formula	system	theory	remark	result
WCl5 on aminated m-HfO2(001) with 3.8 nm⁻² of bridging NH2 and 3.8 nm⁻² of bridging OH	coverage 0.95 per nm², intact	RPBE-D3//r2SCAN+rVV10	not checked against measurements; partly dissociated, with a bond stretched by over 18%; the surface is metastable, as it has a lower form	adsorption energy (negative if bound) -1.45 eV
HI* on CO-precovered Ru(0001), 9.8 CO nm⁻²	1.02 nm² cell	RPBE//rev-vdW-DF2	the same calculation in rev-vdW-DF2 missed its lab check on clean surfaces	adsorption energy (negative if bound) 0.54 eV
Ni(iPr-dad)2 adsorbed on Al-terminated NiAl(100)	iPr-dad: 1,4-diisopropyl-1,4-diazabutadiene	rev-vdW-DF2	this method missed its lab check	adsorption energy (negative if bound) -2.64 eV; formation energy (against Ni(s), CH4(g), NH3(g) and H2(g)) 13.11 eV
WF6 adsorbed on Si-terminated tetragonal WSi2(112) precovered with 4.8 CH3 per nm²	1.24 nm² cell	rev-vdW-DF2	this method missed its lab check on clean surfaces	adsorption energy (negative if bound) -0.48 eV
MeOH adsorbed on fluorinated monoclinic ZrO2(001), with 7.5 bridging F per nm²	coverage 0.93 per nm², intact	HSE06-D3//r2SCAN+rVV10	not checked against measurements	adsorption energy (negative if bound) -1.34 eV
SiH4 on the Si-terminated IrSi(011) surface (axes b < a < c) with a precoverage of 8.9 Cl per nm²	1.57 nm² cell	RPBE//rev-vdW-DF2	the same calculation in rev-vdW-DF2 missed its lab check on clean surfaces	adsorption energy (negative if bound) 0.09 eV
CH3OH on EtCp-precovered Mo(110) (2.3 EtCp/nm²)	1.75 nm² cell	rev-vdW-DF2	this method missed its lab check on clean surfaces	adsorption energy (negative if bound) -0.48 eV
HfCp(NMe2)3 adsorbed on GaN(0001), with NH2 on three in four of the top Ga atoms and NH3 on the rest	coverage 0.95 per nm², intact	ωB97M-V//r2SCAN+rVV10	not checked against measurements; the slab has an unscreened polarization field	adsorption energy (negative if bound) -0.89 eV
Cl2 on unpassivated hexagonal La2O3(0001)	coverage 0.83 per nm², intact	ωB97M-V//r2SCAN+rVV10	not checked against measurements; partly dissociated, with a bond stretched by over 18%	adsorption energy (negative if bound) -0.78 eV
CH4 adsorbed on Al-terminated γ-TiAl(110) precovered with 10.2 CH3 per nm²	1.37 nm² cell	r2SCAN+rVV10//rev-vdW-DF2	the same calculation in rev-vdW-DF2 missed its lab check on clean surfaces; the surface itself rearranges; the layer rearranges into a lower form than its reference; may include a further rebuilding of the surface; the slab's lower magnetic state isn't used	adsorption energy (negative if bound) -0.11 eV; change in adsorption energy from the clean surface (positive if weaker) 0.00 eV
MgCp2 adsorbed on a free monolayer of h-BN	coverage 0.74 per nm², intact	rev-vdW-DF2//r2SCAN+rVV10	not checked against measurements	adsorption energy (negative if bound) -0.41 eV
SiH3CH3* on Co/Si-terminated CoSi2(110)	-	r2SCAN+rVV10//rev-vdW-DF2	the same calculation in rev-vdW-DF2 missed its lab check; some starts fell apart, so it may be short-lived	adsorption energy (negative if bound) -0.36 eV; formation energy (against CH4(g), SiH4(g) and H2(g)) -0.10 eV
XeF2 on clean MgO(100)	coverage 0.71 per nm², intact	r2SCAN+rVV10	not checked against measurements; at best metastable, as a reacted form is lower in r2SCAN+rVV10	adsorption energy (negative if bound) -0.57 eV
hydroxylated bixbyite In2O3(111) (3.4 bridging OH per nm²) with adsorbed SiHCl3	coverage 0.56 per nm², intact	ωB97M-V//r2SCAN+rVV10	not checked against measurements	adsorption energy (negative if bound) -1.53 eV
SiMe3Cl adsorbed on AlN(0001), with OH on three in four of the top Al atoms and H2O on the rest	coverage 1.00 per nm², intact	HSE06-D3//r2SCAN+rVV10	not checked against measurements; the slab has an unscreened polarization field; the surface is metastable, as it has a lower form	adsorption energy (negative if bound) -0.50 eV
SiH3CH3 adsorbed on the Ni/Si-terminated (111) surface of NiSi precovered with 1.3 iPr-amd per nm²	1.54 nm² cell, iPr-amd: N,N'-diisopropylacetamidinate	rev-vdW-DF2	this method missed its lab check on clean surfaces; an adsorbed state may be short-lived	adsorption energy (negative if bound) -0.44 eV
atomic Cl adsorbed on Ni-terminated δ-Ni2Si(100) (axes b < a < c) precovered with 7.6 CH3 per nm²	1.05 nm² cell	r2SCAN+rVV10//rev-vdW-DF2	the same calculation in rev-vdW-DF2 missed its lab check on clean surfaces; the layer rearranges into a higher form than its reference, and a lower one may exist; the search may have missed a lower arrangement of the layer	adsorption energy (negative if bound) -2.69 eV; change in adsorption energy from the clean surface (positive if weaker) 1.00 eV
GaMe3 adsorbed on Ge(100)-(2×1), with one SH and one H on each dimer, and every SH on the same side of the row	coverage 0.78 per nm², intact	HSE06-D3//r2SCAN+rVV10	not checked against measurements; at best metastable, as a reacted form is lower in r2SCAN+rVV10	adsorption energy (negative if bound) -0.69 eV
PtF6 adsorbed on Si-terminated PtSi(011) (axes b < a < c) precovered with 3.8 N(CH3)2 per nm²	1.58 nm² cell	r2SCAN+rVV10//rev-vdW-DF2	the same calculation in rev-vdW-DF2 missed its lab check on clean surfaces; includes a transfer of charge that depends on the cell, and is probably overstated; an adsorbed state may be short-lived; only a state on top of the layer, and a chemisorbed one may have been missed	adsorption energy (negative if bound) -4.04 eV
Al(CH3)2Cl adsorbed on Al-terminated RuAl(100) precovered with 2.5 Me-amd per nm²	1.61 nm² cell, Me-amd: N,N'-dimethylacetamidinate	optB88-vdW//rev-vdW-DF2	the same calculation in rev-vdW-DF2 missed its lab check on clean surfaces	adsorption energy (negative if bound) -1.50 eV
SiH2I2 on Si-precovered (14.4 Si/nm²) Ru/Si-terminated CsCl-type RuSi(110)	0.97 nm² cell	rev-vdW-DF2	this method missed its lab check on clean surfaces	adsorption energy (negative if bound) -0.55 eV
acetylacetone (enol) adsorbed on bare WC(0001), ending in W	coverage 1.14 per nm², intact	vdW-DF2	the same calculation in r2SCAN+rVV10 missed its lab check	adsorption energy (negative if bound) -1.20 eV
Rh(MeCp)(chd) adsorbed on Rh(211) precovered with 7.9 NH per nm²	1.78 nm² cell, chd: 1,3-cyclohexadiene	optB88-vdW//rev-vdW-DF2	the same calculation in rev-vdW-DF2 missed its lab check on clean surfaces	adsorption energy (negative if bound) -1.22 eV
AlH(CH3)2 adsorbed on Al/Cu-terminated θ-CuAl2(101)	-	r2SCAN+rVV10//rev-vdW-DF2	the same calculation in rev-vdW-DF2 missed its lab check	adsorption energy (negative if bound) -1.66 eV; formation energy (against Al(s), CH4(g) and H2(g)) 0.30 eV
SiH(CH3)3 on Ir(111) with 7.8 preadsorbed Cl atoms per nm²	1.03 nm² cell	r2SCAN+rVV10//rev-vdW-DF2	the same calculation in rev-vdW-DF2 missed its lab check on clean surfaces; the search may have missed a lower arrangement of the layer	adsorption energy (negative if bound) -0.36 eV
CO on InP(100)-(2×2) whose top layer is P dimers, each capped by one H	coverage 0.72 per nm², intact	ωB97M-V//r2SCAN+rVV10	not checked against measurements; at best metastable, as a reacted form is lower in r2SCAN+rVV10; a bond of the surface opens	adsorption energy (negative if bound) 0.16 eV
aniline adsorbed on bare α-Al2O3(1-102)	coverage 0.82 per nm², intact	ωB97M-V//r2SCAN+rVV10	-	adsorption energy (negative if bound) -2.08 eV
SiH2I2 adsorbed on Si-terminated tetragonal MoSi2(112) precovered with 5.6 I per nm²	1.24 nm² cell	RPBE//rev-vdW-DF2	the same calculation in rev-vdW-DF2 missed its lab check on clean surfaces; the surface itself rearranges; the search may have missed a lower arrangement of the layer	adsorption energy (negative if bound) 0.26 eV; change in adsorption energy from the clean surface (positive if weaker) 0.09 eV
W(CO)6 adsorbed on bare Pd(111)	coverage 0.95 per nm², intact	vdW-DF2	the same calculation in r2SCAN+rVV10 missed its lab check; at best metastable, as a reacted form is lower in r2SCAN+rVV10	adsorption energy (negative if bound) -0.70 eV
Pt(PF3)4 adsorbed on Pt(111)	-	optB88-vdW//rev-vdW-DF2	the same calculation in rev-vdW-DF2 missed its lab check	adsorption energy (negative if bound) -0.80 eV; formation energy (against Pt(s), HF(g), PH3(g) and H2(g)) -8.58 eV
Mo(CO)6 adsorbate on the clean (111) surface of aluminum	coverage 0.91 per nm², intact	rev-vdW-DF2	the same calculation in r2SCAN+rVV10 missed its lab check; at best metastable, as a reacted form is lower in r2SCAN+rVV10	adsorption energy (negative if bound) -0.33 eV
SiH2I2 adsorbed on Si-terminated Mo3Si(110) precovered with 3.7 PF3 per nm²	1.35 nm² cell	optB88-vdW//rev-vdW-DF2	the same calculation in rev-vdW-DF2 missed its lab check on clean surfaces; the layer rearranges into a higher form than its reference, and a lower one may exist	adsorption energy (negative if bound) -0.97 eV